Calculated properties

| formula | case | functional | remark | result |
|---|---|---|---|---|
| gaseous BaMe | name: methylbarium | G0W0@ωB97X-D3(BJ)//ωB97X-D3(BJ) | not checked against measurements | binding energy of occupied level 1, counted from the highest, with levels of like energy grouped 4.8 eV; binding energy of occupied level 2, counted from the highest, with levels of like energy grouped 7.4 eV; binding energy of occupied level 3, counted from the highest, with levels of like energy grouped 11.9 eV; binding energy of occupied level 4, counted from the highest, with levels of like energy grouped 19.7 eV |
| gaseous NiCl2(cod) | name: dichloro(1,5-cyclooctadiene)nickel | G0W0@ωB97X-D3(BJ)//ωB97X-D3(BJ) | not checked against measurements | binding energy of occupied level 1, counted from the highest, with levels of like energy grouped 9.6 eV; binding energy of occupied level 2, counted from the highest, with levels of like energy grouped 9.9 eV; binding energy of occupied level 3, counted from the highest, with levels of like energy grouped 10.1 eV; binding energy of occupied level 4, counted from the highest, with levels of like energy grouped 10.3 eV; binding energy of occupied level 5, counted from the highest, with levels of like energy grouped 10.5 eV; binding energy of occupied level 6, counted from the highest, with levels of like energy grouped 10.8 eV |
| gaseous InHEt2 | name: diethylhydridoindium | G0W0@ωB97X-D3(BJ)//ωB97X-D3(BJ) | - | binding energy of occupied level 1, counted from the highest, with levels of like energy grouped 8.8 eV |
| gaseous TiF(NMe2) | name: (dimethylamido)fluorotitanium | G0W0@ωB97X-D3(BJ)//ωB97X-D3(BJ) | not checked against measurements | binding energy of occupied level 1, counted from the highest, with levels of like energy grouped 6.7 eV; binding energy of occupied level 2, counted from the highest, with levels of like energy grouped 7.8 eV; binding energy of occupied level 3, counted from the highest, with levels of like energy grouped 8.7 eV; binding energy of occupied level 4, counted from the highest, with levels of like energy grouped 11.3 eV; binding energy of occupied level 5, counted from the highest, with levels of like energy grouped 13.4 eV; binding energy of occupied level 6, counted from the highest, with levels of like energy grouped 13.5 eV |
| gaseous SiClBr3 | name: tribromochlorosilane | G0W0@ωB97X-D3(BJ)//ωB97X-D3(BJ) | - | binding energy of occupied level 1, counted from the highest, with levels of like energy grouped 10.9 eV; binding energy of occupied level 2, counted from the highest, with levels of like energy grouped 11.2 eV; binding energy of occupied level 3, counted from the highest, with levels of like energy grouped 11.9 eV; binding energy of occupied level 4, counted from the highest, with levels of like energy grouped 12.6 eV; binding energy of occupied level 5, counted from the highest, with levels of like energy grouped 14.3 eV; binding energy of occupied level 6, counted from the highest, with levels of like energy grouped 14.7 eV |
| gaseous TaH2F2 | name: difluorodihydridotantalum | G0W0@ωB97X-D3(BJ)//ωB97X-D3(BJ) | not checked against measurements | binding energy of occupied level 1, counted from the highest, with levels of like energy grouped 8.1 eV; binding energy of occupied level 2, counted from the highest, with levels of like energy grouped 11.7 eV; binding energy of occupied level 3, counted from the highest, with levels of like energy grouped 12.2 eV; binding energy of occupied level 4, counted from the highest, with levels of like energy grouped 12.6 eV; binding energy of occupied level 5, counted from the highest, with levels of like energy grouped 15.8 eV; binding energy of occupied level 6, counted from the highest, with levels of like energy grouped 16.3 eV |
| gaseous VO(OiPr) | name: isopropoxooxovanadium | G0W0@ωB97X-D3(BJ)//ωB97X-D3(BJ) | not checked against measurements | binding energy of occupied level 1, counted from the highest, with levels of like energy grouped 8.3 eV; binding energy of occupied level 2, counted from the highest, with levels of like energy grouped 10.2 eV; binding energy of occupied level 3, counted from the highest, with levels of like energy grouped 10.2 eV; binding energy of occupied level 4, counted from the highest, with levels of like energy grouped 11.2 eV; binding energy of occupied level 5, counted from the highest, with levels of like energy grouped 11.6 eV; binding energy of occupied level 6, counted from the highest, with levels of like energy grouped 12.9 eV |
| gaseous WCl5(OSiMe3) | name: pentachloro(trimethylsiloxo)tungsten | G0W0@ωB97X-D3(BJ)//ωB97X-D3(BJ) | not checked against measurements | binding energy of occupied level 1, counted from the highest, with levels of like energy grouped 10.7 eV; binding energy of occupied level 2, counted from the highest, with levels of like energy grouped 11.3 eV; binding energy of occupied level 3, counted from the highest, with levels of like energy grouped 11.5 eV; binding energy of occupied level 4, counted from the highest, with levels of like energy grouped 11.5 eV; binding energy of occupied level 5, counted from the highest, with levels of like energy grouped 12.2 eV; binding energy of occupied level 6, counted from the highest, with levels of like energy grouped 13.2 eV |
| gaseous SiOFBr | name: bromofluorooxosilicon | G0W0@ωB97X-D3(BJ)//ωB97X-D3(BJ) | - | binding energy of occupied level 1, counted from the highest, with levels of like energy grouped 11.6 eV; binding energy of occupied level 2, counted from the highest, with levels of like energy grouped 12.0 eV; binding energy of occupied level 3, counted from the highest, with levels of like energy grouped 12.7 eV; binding energy of occupied level 4, counted from the highest, with levels of like energy grouped 13.0 eV; binding energy of occupied level 5, counted from the highest, with levels of like energy grouped 13.4 eV; binding energy of occupied level 6, counted from the highest, with levels of like energy grouped 15.7 eV |
| gaseous ScCl2(NHMe) | name: dichloro(methylamido)scandium | G0W0@ωB97X-D3(BJ)//ωB97X-D3(BJ) | not checked against measurements | binding energy of occupied level 1, counted from the highest, with levels of like energy grouped 9.7 eV; binding energy of occupied level 2, counted from the highest, with levels of like energy grouped 11.6 eV; binding energy of occupied level 3, counted from the highest, with levels of like energy grouped 11.6 eV; binding energy of occupied level 4, counted from the highest, with levels of like energy grouped 11.7 eV; binding energy of occupied level 5, counted from the highest, with levels of like energy grouped 12.2 eV; binding energy of occupied level 6, counted from the highest, with levels of like energy grouped 12.4 eV |
| gaseous InS | name: indium monosulfide | G0W0@ωB97X-D3(BJ)//ωB97X-D3(BJ) | not checked against measurements | binding energy of occupied level 1, counted from the highest, with levels of like energy grouped 8.8 eV; binding energy of occupied level 2, counted from the highest, with levels of like energy grouped 9.1 eV; binding energy of occupied level 3, counted from the highest, with levels of like energy grouped 9.3 eV; binding energy of occupied level 4, counted from the highest, with levels of like energy grouped 11.7 eV; binding energy of occupied level 5, counted from the highest, with levels of like energy grouped 12.8 eV; binding energy of occupied level 6, counted from the highest, with levels of like energy grouped 19.3 eV |
| gaseous MoCp(NH2)2 | name: diamido(cyclopentadienyl)molybdenum | G0W0@ωB97X-D3(BJ)//ωB97X-D3(BJ) | not checked against measurements; a ground state's spin is unsure | binding energy of occupied level 1, counted from the highest, with levels of like energy grouped 6.2 eV; binding energy of occupied level 2, counted from the highest, with levels of like energy grouped 7.2 eV; binding energy of occupied level 3, counted from the highest, with levels of like energy grouped 7.8 eV; binding energy of occupied level 4, counted from the highest, with levels of like energy grouped 8.4 eV; binding energy of occupied level 5, counted from the highest, with levels of like energy grouped 8.7 eV; binding energy of occupied level 6, counted from the highest, with levels of like energy grouped 9.1 eV |
| gaseous Rh(O)H2 | name: dihydridooxorhodium | G0W0@ωB97X-D3(BJ)//ωB97X-D3(BJ) | not checked against measurements | binding energy of occupied level 1, counted from the highest, with levels of like energy grouped 9.2 eV; binding energy of occupied level 2, counted from the highest, with levels of like energy grouped 9.7 eV; binding energy of occupied level 3, counted from the highest, with levels of like energy grouped 9.9 eV; binding energy of occupied level 4, counted from the highest, with levels of like energy grouped 10.8 eV; binding energy of occupied level 5, counted from the highest, with levels of like energy grouped 11.2 eV; binding energy of occupied level 6, counted from the highest, with levels of like energy grouped 12.1 eV |
| gaseous AlMe2(SiH3) | name: dimethyl(silyl)aluminium | G0W0@ωB97X-D3(BJ)//ωB97X-D3(BJ) | - | binding energy of occupied level 1, counted from the highest, with levels of like energy grouped 9.5 eV |
| gaseous IrCl3Br | name: bromotrichloroiridium | G0W0@ωB97X-D3(BJ)//ωB97X-D3(BJ) | not checked against measurements; a ground state's spin is unsure | binding energy of occupied level 1, counted from the highest, with levels of like energy grouped 10.4 eV; binding energy of occupied level 2, counted from the highest, with levels of like energy grouped 10.5 eV; binding energy of occupied level 3, counted from the highest, with levels of like energy grouped 10.5 eV; binding energy of occupied level 4, counted from the highest, with levels of like energy grouped 10.7 eV; binding energy of occupied level 5, counted from the highest, with levels of like energy grouped 10.9 eV; binding energy of occupied level 6, counted from the highest, with levels of like energy grouped 11.2 eV |
| gaseous Ge(SH)2 | name: bis(sulfanyl)germanium | G0W0@ωB97X-D3(BJ)//ωB97X-D3(BJ) | - | binding energy of occupied level 1, counted from the highest, with levels of like energy grouped 9.4 eV; binding energy of occupied level 2, counted from the highest, with levels of like energy grouped 9.7 eV; binding energy of occupied level 3, counted from the highest, with levels of like energy grouped 10.8 eV; binding energy of occupied level 4, counted from the highest, with levels of like energy grouped 11.5 eV; binding energy of occupied level 5, counted from the highest, with levels of like energy grouped 13.5 eV; binding energy of occupied level 6, counted from the highest, with levels of like energy grouped 14.1 eV |
| gaseous Ir(EtCp)(CO)2 | name: dicarbonyl(ethylcyclopentadienyl)iridium | G0W0@ωB97X-D3(BJ)//ωB97X-D3(BJ) | not checked against measurements | binding energy of occupied level 1, counted from the highest, with levels of like energy grouped 7.4 eV; binding energy of occupied level 2, counted from the highest, with levels of like energy grouped 8.3 eV; binding energy of occupied level 3, counted from the highest, with levels of like energy grouped 9.3 eV; binding energy of occupied level 4, counted from the highest, with levels of like energy grouped 9.9 eV; binding energy of occupied level 5, counted from the highest, with levels of like energy grouped 10.1 eV; binding energy of occupied level 6, counted from the highest, with levels of like energy grouped 10.7 eV |
| gaseous ZrEtCl2 | name: dichloro(ethyl)zirconium | G0W0@ωB97X-D3(BJ)//ωB97X-D3(BJ) | not checked against measurements | binding energy of occupied level 1, counted from the highest, with levels of like energy grouped 6.9 eV; binding energy of occupied level 2, counted from the highest, with levels of like energy grouped 9.5 eV; binding energy of occupied level 3, counted from the highest, with levels of like energy grouped 11.7 eV; binding energy of occupied level 4, counted from the highest, with levels of like energy grouped 11.9 eV; binding energy of occupied level 5, counted from the highest, with levels of like energy grouped 12.4 eV; binding energy of occupied level 6, counted from the highest, with levels of like energy grouped 12.9 eV |
| gaseous SiH3(dmp) | name: (3-dimethylaminopropyl)silane | G0W0@ωB97X-D3(BJ)//ωB97X-D3(BJ) | - | binding energy of occupied level 1, counted from the highest, with levels of like energy grouped 8.7 eV; binding energy of occupied level 2, counted from the highest, with levels of like energy grouped 10.7 eV; binding energy of occupied level 3, counted from the highest, with levels of like energy grouped 11.4 eV; binding energy of occupied level 4, counted from the highest, with levels of like energy grouped 11.7 eV; binding energy of occupied level 5, counted from the highest, with levels of like energy grouped 12.2 eV; binding energy of occupied level 6, counted from the highest, with levels of like energy grouped 12.5 eV |
| gaseous RhF5 | name: rhodium pentafluoride | G0W0@ωB97X-D3(BJ)//ωB97X-D3(BJ) | not checked against measurements | binding energy of occupied level 1, counted from the highest, with levels of like energy grouped 13.1 eV; binding energy of occupied level 2, counted from the highest, with levels of like energy grouped 13.6 eV; binding energy of occupied level 3, counted from the highest, with levels of like energy grouped 14.0 eV; binding energy of occupied level 4, counted from the highest, with levels of like energy grouped 14.3 eV; binding energy of occupied level 5, counted from the highest, with levels of like energy grouped 15.2 eV; binding energy of occupied level 6, counted from the highest, with levels of like energy grouped 15.5 eV |
| gaseous InH2Cl | name: chlorodihydridoindium | G0W0@ωB97X-D3(BJ)//ωB97X-D3(BJ) | - | binding energy of occupied level 1, counted from the highest, with levels of like energy grouped 10.8 eV |
| gaseous In(Me-amd) | name: (N,N'-dimethylacetamidinato)indium | G0W0@ωB97X-D3(BJ)//ωB97X-D3(BJ) | - | binding energy of occupied level 1, counted from the highest, with levels of like energy grouped 7.6 eV |
| gaseous thd | name: the neutral radical of the 2,2,6,6-tetramethyl-3,5-heptanedionato ligand | G0W0@ωB97X-D3(BJ)//ωB97X-D3(BJ) | not checked against measurements | binding energy of occupied level 1, counted from the highest, with levels of like energy grouped 9.6 eV; binding energy of occupied level 2, counted from the highest, with levels of like energy grouped 9.8 eV; binding energy of occupied level 3, counted from the highest, with levels of like energy grouped 10.0 eV; binding energy of occupied level 4, counted from the highest, with levels of like energy grouped 10.3 eV; binding energy of occupied level 5, counted from the highest, with levels of like energy grouped 11.8 eV; binding energy of occupied level 6, counted from the highest, with levels of like energy grouped 12.2 eV |
| gaseous AlHPh | name: hydrido(phenyl)aluminium | G0W0@ωB97X-D3(BJ)//ωB97X-D3(BJ) | not checked against measurements | binding energy of occupied level 1, counted from the highest, with levels of like energy grouped 7.7 eV; binding energy of occupied level 2, counted from the highest, with levels of like energy grouped 9.3 eV; binding energy of occupied level 3, counted from the highest, with levels of like energy grouped 10.2 eV; binding energy of occupied level 4, counted from the highest, with levels of like energy grouped 10.6 eV; binding energy of occupied level 5, counted from the highest, with levels of like energy grouped 12.2 eV; binding energy of occupied level 6, counted from the highest, with levels of like energy grouped 12.5 eV |